Simulation summary

compound, space group, system, functional, remark, result, experiment
BiPO4, Pbcn, -, r2SCAN meta-GGA, -, E_form -2.06 eV atom⁻¹, "BiPO4 (monoclinic, P21/c): formation enthalpy -1173 kJ/mol"
monoclinic disodium molybdate, "C2/c, #15", -, r2SCAN meta-GGA, -, net magnetic moment μ 0.00 μ_B/atom, -
RhPbP, P4/nmm, (001) surface, RPBE, -, RPBE adsorption energy of C 3.86 eV; CH3 adsorption energy (RPBE) 1.54 eV; difference in adsorption energy (C minus CH3) calculated with the RPBE functional 2.33 eV, -
(100) cubic rhodium ditelluride surface, "Pa-3, #205", -, "learned potential, on a structure that it relaxed and DFT didn't", -, E_ads(C) (MLIP relaxation and energy) 4.56 eV; ΔE_ads of CH3 (ML potential for both geometry optimisation and energy) 0.60 eV; MLP-predicted Ead of C minus that of CH3 on the MLP-relaxed structure 3.96 eV, -
orthorhombic LiSiBO4, "C222_1, #20", -, r2SCAN meta-GGA, -, static dielectric constant κ 6.2, -
"Cu2O doped to 10^19.6 cm⁻³ with lithium, grown at 990 °C in 10^0 bar of hydrogen with the anion chemical potential a fraction 0.45 of the way from the anion-poor to the anion-rich limit, and subsequently annealed at 900 °C", -, -, HSE06 defect energies in mass-action equilibrium, "hydrogen from H2 or its compound with the anion, whichever gives it the lower chemical potential; a lower limit", log10 concentration at the solubility limit (at./cm³) 21.50, -
"MoS2, doped with 10^20 cm⁻³ Nb, grown at 1100 °C with anion share 0.9", -, -, HSE06 defect energies with mass action, -, log₁₀(p/cm⁻³) 19.01; log10 concentration at the solubility limit (at./cm³) 20.69; chemical-potential supersaturation -0.605 eV, -
"NV⁻ in (−2, +2, +2)%-strained diamond with two germanium impurities in back positions", -, -, "Our DFT code (PBE, 216 sites)", -, axial zero-field splitting (ZFS) constant D 2102 MHz; ¹³C hyperfine dipole–dipole term b at the C1 position 24.5 MHz, -
Zn-doped GaSe (10^17.5 cm⁻³) grown at 700 °C with an anion share of 1, -, -, VASP (PBEsol), -, log₁₀(p/cm⁻³) 17.29; chemical-potential supersaturation -0.108 eV, -
tetragonal RhLaSi, "I4_1md, #109", -, r2SCAN meta-GGA, -, net magnetic moment μ 0.00 μ_B/atom, -
tetragonal HfGeSe, "P4/nmm, #129", -, r2SCAN meta-GGA, -, ρ_calc 9.70 g/cm3; formation energy with respect to competing phases -28 meV atom⁻¹; crystal binding energy relative to isolated atoms 5.30 eV atom⁻¹; DOS(EF) 0.11 per eV per atom, "density 9.8 g/cm³ (tetragonal, X-ray density from lattice parameters)"
tetragonal YbCs2I2Cl2, "I4/mmm, #139", -, r2SCAN+rVV10, -, net magnetic moment μ 0.00 μ_B/atom, -
(100) tetragonal PbBaLi2S4 surface, "I-42m, #121", -, band alignment in G0W0 (on r2SCAN's bands), -, G0W0 ionization potential 7.57 eV; depth of the G0W0 conduction band minimum below the vacuum level at the most stable surface 4.64 eV, -
"CuGaSe2 with Mg impurities at 10^19 cm⁻³, obtained under growth conditions of T = 950 °C, anion share 1 and Cu share 0.27", -, -, HSE (33% exact exchange) defect energies with mass action, -, log₁₀(p/cm⁻³) 19.74; chemical-potential supersaturation -0.639 eV, -
(211) cubic antiperovskite BiBa3N surface, -, -, r2SCAN+rVV10, -, surface energy γ 0.62 J m-2, -
10-nm-thick Ca-doped Ga20In16N36, -, -, VASP (HSE06 on PBE+U geometries), -, trap energy measured from the top of the valence band 0.4797 eV; barrier to non-radiative electron capture 0.390 eV; log10 of the SRH recombination lifetime -4.77 s; log₁₀ of the internal quantum efficiency ηi at J = 10 A/cm² 1.91 %, -
Sn in STF-type silica with 2 Ge, -, -, our DFT code (PBE-D3), -, magnitude of the CH3CN adsorption energy 78.3 kJ mol⁻¹; mass density (ρ) 2.03 g/cm3; maximum free sphere diameter Df 4.4 angstrom, -
CsPt, R-3m, -, optB86b-vdW, -, E_form -0.13 eV atom⁻¹, -
C15 Al2Ho, -, -, r2SCAN meta-GGA, -, volume per atom 19.8 Å³/atom, -
calcite-type aluminium orthoborate, -, -, r2SCAN meta-GGA, -, E_form -2.96 eV atom⁻¹, -
pyrite-type zinc disulfide, -, "neutral missing zinc atom, Zn-rich conditions", r2SCAN meta-GGA, -, formation energy 2.38 eV, -
orthorhombic ScCaNaBr6, "Fdd2, #43", metal: Na, r2SCAN+rVV10, -, "cathodic limit vs. Na 1.21 V; Q_red (first step, Na uptake) 23 mAh/g; oxidative stability limit versus sodium 3.60 V; Na capacity of the first oxidation step 46 mAh/g", -
Fe Σ5(310) GB + 2B, -, -, our DFT code (PBE), -, solute segregation energy ΔE_seg -2.74 eV per solute; embrittlement potency -1.14 eV per solute; grain boundary expansion 0.508 angstrom, -
B-Ta2O5, C2/c, (11-1) surface, r2SCAN meta-GGA, -, surface energy γ 1.13 J m-2, -
"BAs, doped with 10^18.3 cm⁻³ Be, grown at 900 °C with anion share 0.24", -, -, VASP (PBEsol with hybrid band edges), -, log₁₀(p/cm⁻³) 18.14; acceptor binding energy 0.0474 eV; log10 concentration at the solubility limit (at./cm³) 19.22; chemical-potential supersaturation -0.439 eV, -
triclinic AlGaSiO5, "P-1, #2", -, r2SCAN meta-GGA, -, E_form -2.81 eV atom⁻¹, -
cubic dimagnesium iron hexahydride, "Fm-3m, #225", start: r²SCAN, G₀W₀@r2SCAN, -, "ΔEg (direct minus fundamental, G0W0 from r²SCAN) 0.02 eV", -
W9NiC8, P-6m2, -, r2SCAN meta-GGA, -, volume per atom 10.8 Å³/atom, -
SrTaF7, P21, -, r2SCAN meta-GGA, -, net magnetic moment μ 0.00 μ_B/atom, -
trigonal Y2CsTe3, "P-3m1, #164", -, DFT (PBE), -, net magnetic moment μ 0.00 μ_B/atom, -
hexagonal BaLiP, "P-6m2, #187", -, r2SCAN meta-GGA, -, net magnetic moment μ 0.00 μ_B/atom, -
(0001) trigonal CdGeI surface, "P-3m1, #164", -, r2SCAN+D4, -, ionization energy 4.98 eV, -